Crystal; Space group; experimental value; Theory; Remark; Result
tetragonal MnFe2Ni2; P4/mmm; -; MEAM (force field); doubtful: it relaxed to a cell whose proportions differ from the given one's by over 8%; "isotropic shear modulus μ (Hill approximation) 59.69 GPa; Young's modulus (Voigt–Reuss–Hill average) 160.2 GPa; elastic modulus C11 293.6 GPa; elastic modulus C12 85.01 GPa; elastic modulus C13 125.7 GPa; elastic modulus C33 255.2 GPa"
trigonal RbPtO6I; P312; -; PBEsol; -; "isotropic shear modulus μ (Hill approximation) 25.26 GPa; Young's modulus (Voigt–Reuss–Hill average) 65.92 GPa; elastic modulus C11 160.9 GPa; elastic modulus C12 82.47 GPa; elastic modulus C13 20.05 GPa"
monoclinic Ca2Pt2In; C2/c; -; PET-OMAD-S (machine-learned potential); -; "isotropic shear modulus μ (Hill approximation) 29.64 GPa; Young's modulus (Voigt–Reuss–Hill average) 78.52 GPa; Hill-averaged Poisson ratio 0.324; aggregate compressional wave velocity VP 3.603 km/s; isotropic aggregate VS 1.837 km/s; Debye temperature (elastic) 218.3 K"
cubic SnP2; Pa-3; -; MACE-MPA-0 (machine-learned potential); -; "isotropic shear modulus μ (Hill approximation) 35.85 GPa; Young's modulus (Voigt–Reuss–Hill average) 88.97 GPa; elastic modulus C11 112.9 GPa; elastic modulus C12 29.36 GPa; elastic modulus C44 32.37 GPa; highest zone-center phonon frequency of the computed cell 432.0 cm⁻¹"
TaRhZn2; Cmm2; -; PET-MAD-S 1.6 (machine-learned potential); doubtful: it relaxed to a cell whose proportions differ from the given one's by over 8%; "isotropic shear modulus μ (Hill approximation) 61.17 GPa; Young's modulus (Voigt–Reuss–Hill average) 159.6 GPa; elastic modulus C11 217.1 GPa; elastic modulus C12 92.90 GPa; elastic modulus C13 114.0 GPa; elastic modulus C33 159.0 GPa"
Ba8Ga3FeSe4; Cm; -; SevenNet-l3i5 (machine-learned potential); -; "isotropic shear modulus μ (Hill approximation) 11.40 GPa; Young's modulus (Voigt–Reuss–Hill average) 27.82 GPa; highest zone-center phonon frequency of the computed cell 265.9 cm⁻¹; Hill-averaged Poisson ratio 0.220; aggregate compressional wave velocity VP 2.681 km/s; isotropic aggregate VS 1.606 km/s"
monoclinic Pt2Co4NiAl7; Pm; -; SevenNet-l3i5 (machine-learned potential); -; "isotropic shear modulus μ (Hill approximation) 47.62 GPa; Young's modulus (Voigt–Reuss–Hill average) 131.7 GPa; highest zone-center phonon frequency of the computed cell 390.2 cm⁻¹; alloy formation enthalpy from the P2/m parent compounds Pt2Ni5Al7 and Pt2Co5Al7 -5.031 meV per atom; Hill-averaged Poisson ratio 0.383; aggregate compressional wave velocity VP 5.524 km/s"
PtAuGa2; Pmc21; -; SevenNet-l3i5 (machine-learned potential); -; "isotropic shear modulus μ (Hill approximation) 20.43 GPa; Young's modulus (Voigt–Reuss–Hill average) 57.44 GPa; Hill-averaged Poisson ratio 0.406; aggregate compressional wave velocity VP 3.204 km/s; isotropic aggregate VS 1.277 km/s; Debye temperature (elastic) 165.5 K"
As; P21/c; As (R-3m): Young's modulus 39.8 GPa; vdW-DF2; -; "isotropic shear modulus μ (Hill approximation) 8.59 GPa; Young's modulus (Voigt–Reuss–Hill average) 22.80 GPa; Hill-averaged Poisson ratio 0.327"
Hf5TiPdSb; Pmm2; -; PET-OMat-S (machine-learned potential); -; "isotropic shear modulus μ (Hill approximation) 52.80 GPa; Young's modulus (Voigt–Reuss–Hill average) 137.2 GPa; highest zone-center phonon frequency of the computed cell 264.3 cm⁻¹; alloy formation enthalpy from the Pm-3 parent compounds Ti6PdSb and Hf6PdSb 12.45 meV per atom; Hill-averaged Poisson ratio 0.299; aggregate compressional wave velocity VP 3.917 km/s"
trigonal HfV8W3; P3m1; -; PET-OMat-S (machine-learned potential); -; "isotropic shear modulus μ (Hill approximation) 68.87 GPa; Young's modulus (Voigt–Reuss–Hill average) 185.3 GPa; elastic modulus C11 298.7 GPa; elastic modulus C12 146.0 GPa; elastic modulus C13 155.6 GPa; elastic modulus C33 280.8 GPa"
orthorhombic Mg4TiIn; Amm2; -; SevenNet-l3i5 (machine-learned potential); -; "isotropic shear modulus μ (Hill approximation) 10.81 GPa; Young's modulus (Voigt–Reuss–Hill average) 29.62 GPa; highest zone-center phonon frequency of the computed cell 222.7 cm⁻¹; alloy formation enthalpy from the Amm2 parent compounds Ti5In and Mg5In 126.8 meV per atom; Hill-averaged Poisson ratio 0.370; aggregate compressional wave velocity VP 3.985 km/s"